Calculated properties

- SiH$_2$Cl$_2$ adsorbate on the Si termination of Mo$_3$Si(110) with an existing N(CH$_3$)$_2$ adlayer (3.7 N(CH$_3$)$_2$ nm⁻²), 1.35 nm² surface supercell: rev-vdW-DF2 (remark: the layer rearranges into a higher form than its reference, and a lower one may exist; the search may have missed a lower arrangement of the layer) q$_{Bader}$(ads) -0.61 e, adsorption-induced work function shift Δφ 0.73 eV, top harmonic vibrational frequency of the adsorbed species 1547 cm⁻¹
- N$_2$H$_4$* on p-cymene-precovered Ru(10$\bar{1}$5) (0.6 cymene/nm²), 1.69 nm² cell, cymene: p-cymene: rev-vdW-DF2 (remark: the search may have missed a lower arrangement of the layer) q$_{Bader}$(ads) 0.14 e, adsorption-induced work function shift Δφ -0.43 eV, top harmonic vibrational frequency of the adsorbed species 3403 cm⁻¹
- clean Cu(110) surface with adsorbed ethanol, adsorbed without dissociation, 0.93/nm²: r2SCAN+rVV10 total Bader charge summed over the adsorbate atoms, net of nuclear charge -0.01 e, ΔWF on adsorption -0.64 eV
- N$_2$O + chlorinated monoclinic HfO$_2$($\bar{1}$11) system with 2.3 terminal and 6.9 bridging Cl per nm², adsorbed without dissociation, 0.76/nm²: r2SCAN+rVV10 total Bader charge summed over the adsorbate atoms, net of nuclear charge -0.01 e, vacuum level shift upon adsorption -0.02 eV
- CF$_3$C(O)O on O-precovered Ir(111) (5.8 O/nm²), 1.03 nm² surface supercell: rev-vdW-DF2 q$_{Bader}$(ads) -0.49 e, adsorption-induced work function shift Δφ 0.14 eV, top harmonic vibrational frequency of the adsorbed species 1529 cm⁻¹
- Ti(CH3CH(CH3)O)4 adsorbed on Si-terminated C54-TiSi2(111) precovered with 13.2 H per nm², 1.82 nm² surface supercell: rev-vdW-DF2 (remark: the surface itself rearranges; the layer has a lower arrangement that the search missed; the search may have missed a lower arrangement of the layer; may include a further rebuilding of the surface) q$_{Bader}$(ads) -0.58 e, adsorption-induced work function shift Δφ -0.88 eV, top harmonic vibrational frequency of the adsorbed species 3074 cm⁻¹
- SiMe3(NHSiMe3) adsorbed on bare rutile SnO2(110), adsorbed without dissociation, 0.78/nm²: r2SCAN+rVV10 (remark: at best metastable, as a reacted form is lower in r2SCAN+rVV10) total Bader charge summed over the adsorbate atoms, net of nuclear charge 0.26 e, vacuum level shift upon adsorption -1.50 eV
- H/WSi$_2$(112) (tetragonal, Si termination, F precoverage 7.2 nm⁻²), 1.24 nm² surface supercell: rev-vdW-DF2 (remark: the surface itself rearranges; may include a further rebuilding of the surface) q$_{Bader}$(ads) -0.28 e, adsorption-induced work function shift Δφ -0.02 eV, top harmonic vibrational frequency of the adsorbed species 1837 cm⁻¹